Computed values

monoclinic hafnium oxide (No. 14), substitutional In on the Hf site, μi = μi(pure element) for every species; rev-vdW-DF2 with HSE06 band edges (remark: not checked against measurements); formation energy with Fermi level in mid gap: 6.26 eV; most stable charge with Fermi level in mid gap: -1 e
alpha-Ga2O3 (R-3c), Sb on Ga's site, with the pure elements as reservoirs; r2SCAN with HSE06 band edges (remark: not checked against measurements); formation energy with Fermi level in mid gap: 1.20 eV; most stable charge with Fermi level in mid gap: 2 e
2H-MoSe2 (P63/mmc), interstitial As, with the pure elements as reservoirs; HSE (remark: a lower state may be missing; not checked against measurements); formation energy with Fermi level in mid gap: 3.66 eV; most stable charge with Fermi level in mid gap: -1 e; formation energy with Fermi level at valence band top (charge +3): 3.47 eV; formation energy with Fermi level at valence band top (charge +2): 3.49 eV; formation energy with Fermi level at valence band top (charge 0): 3.92 eV; formation energy with Fermi level at valence band top (charge -1): 4.36 eV
Ge4Se3S (P-1), interstitial B, an ordered alloy, with the pure elements as reservoirs; rev-vdW-DF2 with HSE06 band edges (remark: a lower state may be missing; not checked against measurements); formation energy with Fermi level in mid gap: 2.03 eV; most stable charge with Fermi level in mid gap: 1 e
α-arsenic telluride, substitutional Al on the As site, 4i site, CN = 6 (Te), d_avg = 2.88 Å, each μ equal to that of the pure element; rev-vdW-DF2 with HSE06 band edges (remark: not checked against measurements); formation energy with Fermi level in mid gap: -0.98 eV; most stable charge with Fermi level in mid gap: 0.00 e
zirconia (ZrO2) (No. 137), Na interstitial defect, μi = μi(pure element) for every species; rev-vdW-DF2 with HSE06 band edges (remark: a lower state may be missing; not checked against measurements); formation energy with Fermi level in mid gap: 1.33 eV; most stable charge with Fermi level in mid gap: 1 e
zinc selenide (ZnSe), substitutional O on the Se site, μi = μi(pure element) for every species; r2SCAN with HSE06 band edges (remark: not checked against measurements); formation energy with Fermi level in mid gap: -0.47 eV; most stable charge with Fermi level in mid gap: 0.00 e
wurtzite beryllium oxide, substitutional Ni on the Be site, μi = μi(pure element) for every species; rev-vdW-DF2 with HSE06 band edges (remark: not checked against measurements); formation energy with Fermi level in mid gap: 6.27 eV; most stable charge with Fermi level in mid gap: 0.00 e
cubic aluminum phosphide, substitutional Sn on the Al site, μi = μi(pure element) for every species; rev-vdW-DF2 with HSE06 band edges (remark: not checked against measurements); formation energy with Fermi level in mid gap: 1.34 eV; most stable charge with Fermi level in mid gap: 1 e
germanium (Ge), Se substitutional, μi = μi(pure element) for every species; rev-vdW-DF2 with HSE06 band edges (remark: an unsure finite-size correction; not checked against measurements); formation energy with Fermi level in mid gap: 1.26 eV; most stable charge with Fermi level in mid gap: 1 e
AlSb (F-43m), P on Al's site, with the pure elements as reservoirs; r2SCAN+rVV10 with HSE06 band edges (remark: not checked against measurements); formation energy with Fermi level in mid gap: 2.22 eV; most stable charge with Fermi level in mid gap: 0.00 e
rutile tin dioxide, F interstitial defect, μi = μi(pure element) for every species; rev-vdW-DF2 with HSE06 band edges (remark: a lower state may be missing; the guest may have taken a host atom's site; not checked against measurements); formation energy with Fermi level in mid gap: 0.55 eV; most stable charge with Fermi level in mid gap: 1 e
yttrium aluminum garnet (YAG), Ru interstitial defect, μi = μi(pure element) for every species; HSE (remark: a lower state may be missing; a hybrid suits this metal reservoir poorly; not checked against measurements); formation energy with Fermi level in mid gap: 5.88 eV; most stable charge with Fermi level in mid gap: 2 e; formation energy with Fermi level at valence band top (charge +4): -4.11 eV; formation energy with Fermi level at valence band top (charge +3): -2.79 eV; formation energy with Fermi level at valence band top (charge +2): -0.41 eV; formation energy with Fermi level at valence band top (charge +1): 3.49 eV
3R-molybdenum disulfide (No. 160), substitutional Na on the Mo site, μi = μi(pure element) for every species; HSE (remark: a hybrid suits this metal reservoir poorly; not checked against measurements); formation energy with Fermi level in mid gap: 5.65 eV; most stable charge with Fermi level in mid gap: -1 e; formation energy with Fermi level at valence band top (charge 0): 6.23 eV; formation energy with Fermi level at valence band top (charge -1): 6.32 eV; formation energy with Fermi level at valence band top (charge -2): 7.07 eV; formation energy with Fermi level at valence band top (charge -3): 8.31 eV
gallium phosphide (GaP), Cr interstitial defect, μi = μi(pure element) for every species; r2SCAN with HSE06 band edges (remark: a lower state may be missing; not checked against measurements); formation energy with Fermi level in mid gap: 2.09 eV; most stable charge with Fermi level in mid gap: 1 e
zinc-blende BP (F-43m), interstitial Na, with the pure elements as reservoirs; HSE (remark: a lower state may be missing; not checked against measurements); formation energy with Fermi level in mid gap: 5.37 eV; most stable charge with Fermi level in mid gap: 1 e; formation energy with Fermi level at valence band top (charge +1): 4.39 eV
GeSi3 (No. 115), substitutional B on the Si site, ordered alloy, Wyckoff position 1c with 4 Si neighbors at an average distance of 2.36 Å, chemical potentials of the pure elements; rev-vdW-DF2 with HSE06 band edges (remark: not checked against measurements); formation energy with Fermi level in mid gap: 0.42 eV; most stable charge with Fermi level in mid gap: -1 e
silicon (Si), Li interstitial defect, μi = μi(pure element) for every species; rev-vdW-DF2 with HSE06 band edges (remark: a lower state may be missing; not checked against measurements); formation energy with Fermi level in mid gap: 0.01 eV; most stable charge with Fermi level in mid gap: 1 e
zinc-blende GaAs (F-43m), Ge on As's site, with the pure elements as reservoirs; r2SCAN with HSE06 band edges (remark: not checked against measurements); formation energy with Fermi level in mid gap: 1.05 eV; most stable charge with Fermi level in mid gap: -1 e
4H-silicon carbide (No. 186), substitutional Hf on the Si site, Wyckoff 2a site with 4 C neighbours, mean distance 1.88 Å, chemical potentials set to the elemental phases; r2SCAN with HSE06 band edges (remark: not checked against measurements); formation energy with Fermi level in mid gap: 1.54 eV; most stable charge with Fermi level in mid gap: 0.00 e
sinoite (disilicon dinitride oxide), W interstitial defect, μi = μi(pure element) for every species; rev-vdW-DF2 with HSE06 band edges (remark: a lower state may be missing; not checked against measurements); formation energy with Fermi level in mid gap: 7.35 eV; most stable charge with Fermi level in mid gap: 0.00 e
zircon-type ZrSiO4, substitutional La on the Si site, μi = μi(pure element) for every species; r2SCAN with HSE06 band edges (remark: not converged with the cell's size; not checked against measurements); formation energy with Fermi level in mid gap: 4.39 eV; most stable charge with Fermi level in mid gap: -1 e
rhombohedral antimony telluride, substitutional As on the Te site, substitutional on Wyckoff site 6c, surrounded by 3 antimony atoms at a mean 3.00 Å, atoms taken from and returned to the pure elements; r2SCAN+rVV10 with HSE06 band edges (remark: an unsure finite-size correction; not checked against measurements); formation energy with Fermi level in mid gap: 0.31 eV; most stable charge with Fermi level in mid gap: -1 e
alpha-tellurium dioxide (No. 92), substitutional Na on the Te site, μi = μi(pure element) for every species; HSE (remark: not checked against measurements); formation energy with Fermi level in mid gap: -0.67 eV; most stable charge with Fermi level in mid gap: -3 e; formation energy with Fermi level at valence band top (charge +1): 0.35 eV; formation energy with Fermi level at valence band top (charge -1): 2.77 eV; formation energy with Fermi level at valence band top (charge -3): 5.63 eV
α-germanium telluride (No. 160), substitutional Hf on the Ge site, μi = μi(pure element) for every species; rev-vdW-DF2 with HSE06 band edges (remark: not checked against measurements); formation energy with Fermi level in mid gap: -0.56 eV; most stable charge with Fermi level in mid gap: 2 e
CuAu-ordered AlGaAs2, substitutional C on the As site, ordered alloy, chemical potentials referenced to the elemental phases; r2SCAN with HSE06 band edges (remark: not checked against measurements); formation energy with Fermi level in mid gap: 2.12 eV; most stable charge with Fermi level in mid gap: -1 e
ferroelectric lithium niobate (No. 161), substitutional Al on the Nb site, μi = μi(pure element) for every species; HSE (remark: a hybrid suits this metal reservoir poorly; not checked against measurements); formation energy with Fermi level in mid gap: 2.72 eV; most stable charge with Fermi level in mid gap: -2 e; formation energy with Fermi level at valence band top (charge -2): 7.95 eV
boron nitride (BN) (No. 216), substitutional Cu on the B site, μi = μi(pure element) for every species; rev-vdW-DF2 with HSE06 band edges (remark: not converged with the cell's size; not checked against measurements); formation energy with Fermi level in mid gap: 7.85 eV; most stable charge with Fermi level in mid gap: -1 e
rhombohedral bismuth telluride, As interstitial defect, μi = μi(pure element) for every species; r2SCAN+rVV10 with HSE06 band edges (remark: a lower state may be missing; not checked against measurements); formation energy with Fermi level in mid gap: 1.68 eV; most stable charge with Fermi level in mid gap: 3 e
HfSiO4 (I41/amd), Nb on Hf's site, with the pure elements as reservoirs; r2SCAN with HSE06 band edges (remark: not checked against measurements); formation energy with Fermi level in mid gap: 3.54 eV; most stable charge with Fermi level in mid gap: 1 e
cubic Y2O3 (Ia-3), W on Y's site, on the 8a site with 6 O neighbours at a mean 2.28 Å, with the pure elements as reservoirs; rev-vdW-DF2 with HSE06 band edges (remark: not checked against measurements); formation energy with Fermi level in mid gap: 5.00 eV; most stable charge with Fermi level in mid gap: 2 e
wurtzite CdS (P63mc), Mg on Cd's site, with the pure elements as reservoirs; HSE (remark: not checked against measurements); formation energy with Fermi level in mid gap: -1.62 eV; most stable charge with Fermi level in mid gap: 0.00 e; formation energy with Fermi level at valence band top (charge 0): -1.62 eV